Crystal & Symmetry & System & Method & Remark & Result \\
\hline
amorphous TiO2 with 4.1 OH per nm² & - & bis(ethylcyclopentadienyl)ruthenium adsorbed on a full inhibitor layer of pyridine (bound by pyridine + H* → C5H6N*; 1.4 per nm²), 1.46 nm² cell & transition-state theory on rev-vdW-DF2//r2SCAN+rVV10 & not checked against measurements; one patch of a glass that a learned potential made; the reference layer relaxed to a lower form; with estimated vibrations & Arrhenius parameter E$_{a}$ of molecular desorption at 250 °C 0.71 eV; log10 of the molecular desorption rate constant in s⁻¹ at 150 °C 9.7; log10 of the molecular desorption rate constant in s⁻¹ at 250 °C 11.4; log10 of the molecular desorption rate constant in s⁻¹ at 350 °C 12.5 \\
SiO$_{2}$-covered Si(001) (model #2) & - & Si atom (bonded to 1 O at 1.66 Å, 1 N at 1.70 Å and 2 Si at 2.35 to 2.37 Å; bonded to the added N; 2.7 Å into the Si from the interface) at a regular Si-Si bond with added NH (charge 0; 1.4 Å into the Si from the interface) in a stack & HSE06 ΔSCF & atoms' shifts narrowly missed their lab check; one small model of the interface; the frozen core made Si's shifts 12% too large in test molecules & binding-energy shift of the Si 2p photoemission line from its mean position in the defect-free Si interior 1.34 eV \\
the reaction AlClI2* → AlI2* + Cl* on Al/Rh-terminated RhAl(110) & - & - & harmonic transition-state theory on r2SCAN+rVV10//rev-vdW-DF2 & the same calculation in rev-vdW-DF2 missed its lab check on barriers; the saddle has no imaginary mode on a rigid slab & log10 γ at 300 °C, γ = reaction probability per gas-surface collision 0.0 \\
Co(0001) with adsorbed cyclo-C(CH$_{3}$)(NCH$_{3}$)N(CH$_{3}$)SiH & - & - & rev-vdW-DF2 & some starts fell apart, so it may be short-lived & C–Si bond length in the adsorbate 2.30 Å; Si–H bond length in the adsorbate 1.78 Å; Si–N bond length in the adsorbate 1.70 Å \\
C dangling bond (backed by three C, a C on a Si site of the top layer) with N in place of the C near the interface of SiO2 on the polar faces of 4H-SiC (model 4) & - & distance from interface 1 1.1 Å, within 4H-SiC, (0001) Si-face in contact with SiO$_{2}$ & HSE06 & one site in one model; this method missed its lab check & isotropic HFCC (14N) of the atom with the largest spin population, charge state -1 56.2 MHz \\
Si(100) 2×1 with both atoms of every dimer bearing one F & - & etch step (*Ge)SiF3 → *GeF + SiF2(g) (SiF2 leaving; once the site has reacted with 2 F2; Ge in place of three of the site's Si neighbours), 1.18 nm² supercell & r2SCAN+rVV10 & - & new Ge–F bond length in the product 1.77 Å \\
amorphous SiO$_{2}$ with 4.1 OH/nm² & - & tetrakis(dimethylamido)hafnium adsorbed on a full inhibitor layer of butanoic acid (bound by nPrCOOH + OH* → C4H7O2* + H2O; 3.4 per nm²), less one molecule per cell,, surface cell area 1.45 nm² & ωB97M-V//r2SCAN+rVV10 & not checked against measurements; one patch of a glass that a learned potential made; the slab has a lower form & molecular ΔE$_{ads}$ (negative for binding) -1.09 eV \\
the gas-phase reaction SbCl2(OH) → SbCl2 + OH & - & - & a collision-limit estimate on ωB97M-V//PBE0-D3(BJ) & not checked against measurements & log10 of an upper bound on the high-pressure rate constant in s⁻¹ at 200 °C -21.2; log10 of an upper bound on the high-pressure rate constant in s⁻¹ at 300 °C -14.4; log10 of an upper bound on the high-pressure rate constant in s⁻¹ at 400 °C -9.7 \\
InGaZnO$_{4}$ quenched into the amorphous state at 3 K ps⁻¹ & - & O atom (neighbours Ga at 1.88 Å (which has 4 O), Ga at 1.90 Å (5 O), In at 2.10 Å (5 O)), no defects, quench #5 & r2SCAN ΔSCF & not checked against measurements; a learned potential made the glass & O 1s core-level binding energy shift relative to the O average in the defect-free film 0.18 eV \\
single Pt-for-Ni substitution 3.8 Å under the terminating Si plane of NiSi$_{2}$(111) & - & - & r2SCAN+rVV10 on rescaled rev-vdW-DF2 geometries & the same calculation in rev-vdW-DF2 missed its lab check on pure metals & E$_{f}$(Pt_Ni) vs. solid Pt and FM bulk Ni 0.03 eV \\
gas-phase dissociative ionization e⁻ + SiH(NEt2)2 → SiH(NEt2)⁺ + NEt2 + 2 e⁻ & - & - & r2SCAN-D4//ωB97X-D3(BJ) & not checked against measurements & thermodynamic energy threshold E$_{thr}$ at 0 K 9.73 eV \\
RuAl & Pm-3m & in uniaxial strain normal to (100), lateral lattice held & GGA-PBEsol & the structure may change to another form before the highest stress; past the first instability in r2SCAN & tensile Cauchy stress σ at a strain of 63% 38.9 GPa \\
amorphous Ga2O3 & - & Ga atom (bonded to 4 O; 3.37 Å from the defect) at an O vacancy holding one H (charge +1; as H on metal; the missing O was bonded to 3 Ga; nearest metals Ga at 1.8 Å, Ga at 2.0 Å, Ga at 2.9 Å, Ga at 3.0 Å and Ga at 3.4 Å) & LAK on r2SCAN geometries & such values missed their lab check; a learned potential made the glass & ⁷¹Ga C_Q -16.8 MHz \\
vitreous Ta$_{2}$O$_{5}$ & - & reaction Ta-O + HF → Ta-F + H-O of one molecule with one Ta-O bond, one site chosen for a low-lying TS, d(Ta–O) = 2.06 Å, ∠Ta–O–Ta = 139°, 5 O on the attacked Ta, 2 Ta on the leaving O & rev-vdW-DF2 on r2SCAN+rVV10 geometries & barely checked against measurements; a learned potential made the glass; other bonds change too; probably about 0.2 eV too low, to judge by coupled cluster on molecules; the search is unsure in glasses with a metal; includes the molecule's move from another atom, where it may react more easily; next to no barrier is left with zero-point energy; the attacked bond doesn't fully break & activation energy relative to the molecule's lowest-energy state next to the bond 0.04 eV \\
rhombohedral lanthanum aluminum oxide & - & interstitial H, global-minimum configuration found for each charge state & r²SCAN & rough, as the host's stress is far from linear; not checked against measurements & minimum principal component of the elastic dipole tensor, charge state +1, Fermi level at the valence band maximum (positive for expansion) 1.1 eV; second-largest principal value of the elastic dipole tensor P$_{ij}$ at q = +1 with the Fermi level at the valence band edge (positive sign for expansion) 3.3 eV; P$_{max}$(q = +1, E$_{F}$ = E$_{VBM}$), largest eigenvalue of the elastic dipole tensor (positive = expansion) 11.2 eV \\
one Cr atom on unsupported monolayer h-BN with one missing B atom & - & in its adsorbed configuration & r2SCAN+rVV10 & - & Bader charge of Cr 1.46 e; Hirshfeld magnetic moment of Cr 2.80 Bohr magnetons; total magnetic moment 3 Bohr magnetons; shortest Cr-N distance 1.82 Å \\
fcc metallic rhodium & - & C diffusing interstitially, path: the lowest for long-range travel & GGA-PBEsol & this method missed its lab check & ΔP$_{min}$, lowest principal value of the transition-state elastic dipole tensor less the orientational average of the ground-state one (P > 0 for expansion) -6.3 eV; intermediate principal component of the activation elastic dipole, saddle point minus orientation-averaged ground state (positive if it expands the crystal) 10.8 eV; ΔP$_{max}$, largest principal elastic dipole of the transition state after subtracting the orientation-averaged ground-state dipole (positive for dilatation of the crystal) 10.8 eV \\
[Ce(C$_{5}$H$_{7}$O$_{2}$)(H$_{2}$O)$_{7}$]2+ (solvent: water) & - & tricapped trigonal prismatic, doublet, ligand bound by 2 carbonyl O; ligand, in any protonation state: acetylacetonate & B3LYP-D4/C-PCM with no outer waters & - & O–H distance for the bond involving the most positive hydrogen atom 0.970 Å; zero-point energy 724.3 kJ/mol; coordination number of cerium 9 \\
graphene-supported Ni_6 cluster & - & not reacted with the substrate & r2SCAN+rVV10 & this method missed its lab check & energy of the heaped or upright form less the flat-lying form -1.93 eV \\
gas-phase reaction CH2CHCHCO → CH2CHCH + CO & - & - & optB88-vdW//PBE0-D3(BJ) & not checked against measurements; a species has a lower, rearranged form & reaction enthalpy Δ$_{r}$H at T = 298 K 293.8 kJ/mol \\
m-hafnium dioxide & - & Ru on the Hf site, N↑ − N↓ equivalent to 1 μB at q = -3 and 0 μB at q = -4, higher-lying local minimum at q = -3 & r²SCAN & one charge is never the lowest (negative U); the carrier changes its orbital on the way; one vibration describes it poorly; the host also self-traps holes; such barriers missed their lab check, and real ones can be far lower & activation barrier for capture of a hole at charge -4, Marcus model 0.85 eV \\
single Zn atom on free-standing monolayer 1H-WS$_{2}$ with one S of the top layer substituted by O & - & - & RPBE on r2SCAN+rVV10 geometries & not checked against measurements & crossing barrier from the upper face to the lower face, with the landed adatom as initial state 6.98 eV; permeation barrier through the sheet from the lower side, relative to the adsorption site where the atom lands 7.09 eV \\
an isolated pair of neutral Cu and Zr atoms & - & lowest electronic state found, head-on collision, by centre-of-mass energy & scalar-relativistic LDA & not checked against measurements & turning-point distance for a collision energy of 1 eV 1.738 Å; turning-point distance for a collision energy of 3 eV 1.648 Å; turning-point distance for a collision energy of 10 eV 1.473 Å; turning-point distance for a collision energy of 30 eV 1.269 Å; turning-point distance for a collision energy of 100 eV 1.023 Å; turning-point distance for a collision energy of 300 eV 0.806 Å \\
amorphous 2:1:1 indium-gallium-zinc oxide & - & O atom (neighbours In at 2.15 Å (which has 5 O), In at 2.23 Å (5 O), In at 2.27 Å (6 O), In at 2.27 Å (6 O)), no defects, quench #7 & r²SCAN & not checked against measurements; a learned potential made the glass & initial-state ΔBE(O 1s) vs. the O mean in the defect-free film 0.04 eV \\
rhombohedral zirconium(I) bromide (ZrBr) & R-3m & - & optB88-vdW//rev-vdW-DF2 & not checked against measurements; its phonons are doubtful & enthalpy of formation at 298 K from solid Zr and Br$_{2}$ gas at 1 bar (harmonic approximation) -1.229 eV/atom \\
NH3 adsorbed on GaN(0001), with NH2 on three in four of the top Ga atoms and NH3 on the rest & - & non-dissociative adsorption, θ = 0.95 nm⁻² & ωB97M-V//r2SCAN+rVV10 & not checked against measurements; the slab has an unscreened polarization field & E$_{slab}$+ads − E$_{slab}$ − E$_{ads}$,free -0.29 eV \\
orthorhombic Y$_{2}$Ir$_{3}$Si$_{5}$ & Ibam & r²SCAN geometry, c < a < b setting & r2SCAN + Boltzmann transport with a constant mean free path & this method missed its lab check; the bands' parts of the mean Hall coefficient nearly cancel, so unequal scattering could change even its sign & Hall carrier density at 295 K from the absolute value of the average Hall coefficient 6.07 ×10²² cm⁻³; 295 K Hall mobility per nm of MFP 0.350 cm2/V·s \\
surface-hydroxylated (0001) α-Al$_{2}$O$_{3}$ (areal density of bridging OH = 15.3 nm⁻²) & - & C atom (in C3H7Cl2Si; bonded to 2 H, C and Si) of the adsorbed product of the step O-H* + Si(nPr)Cl3 → O-Si(nPr)Cl2* + HCl, coverage = 0.73/nm2 & r2SCAN ΔSCF on r2SCAN+rVV10 geometries & not checked against measurements; the product may have lower forms & core-level C 1s binding-energy shift (relative to C bonded to 2 H, C and Si in gaseous Si(nPr)Cl3) -2.23 eV; initial-state part of the C 1s shift (relative to C bonded to 2 H, C and Si in gaseous Si(nPr)Cl3) -1.39 eV; final-state (screening) part of the C 1s shift (relative to C bonded to 2 H, C and Si in gaseous Si(nPr)Cl3) -0.84 eV \\
fragmentation of gas-phase CF$_{3}$CF=CHF into neutral CF$_{3}$CFCF and the atomic hydrogen anion upon electron capture & - & parent molecule: (Z)-1,2,3,3,3-pentafluoropropene & ωB97M-V//ωB97X-D3(BJ) & not checked against measurements & thermodynamic energy threshold E$_{thr}$ at 0 K 4.22 eV \\
zinc-blende indium(III) arsenide & - & interstitial O & DD-RSH-CAM & - & nearest-neighbour O–As distance, charge state 0 1.74 Å \\
the aqueous half-reaction [FeF(H2O)5]²⁺ + e⁻ ⇌ [FeF(H2O)5]⁺ & - & - & ωB97M-V/C-PCM//B3LYP-D4 with no outer waters and a literature proton hydration energy & the same calculation in ωB97M-V/SMD missed its lab check & E°_red (vs. SHE) 1.73 V \\
rutile cell of 8 TiO$_{2}$ formula units in which hafnium replaces 1 of the titanium atoms & - & biaxially strained (001) film, ε = +2%, space group C2 & r2SCAN+rVV10 & not checked against measurements & oxygen character of the valence-band-edge states 0.96; Ti character of the CBM 0.95 \\